Computed values

r2SCAN+rVV10 predicts that an O atom (in Cl2H2O2V; bonded to H and V; accepting an H bond from O; one of 2 alike) of the adsorbed product of the step O-VOCl2* + H2O → O-VCl2(OH)2* (earlier: VOCl3 binds at O-H and loses Cl as HCl) on low-cristobalite SiO₂ (101) facet terminated by single silanols at 4.9/nm² (surface coverage 0.61 nm⁻²) (remark: the product may have lower forms) has a bond length O-H of 0.97 Å, a bond length O-V of 1.82 Å, a hydrogen-bond length from H to its acceptor (accepted from O) of 1.77 Å and a height above the adsorbate-free surface's top heavy atom of 1.3 Å.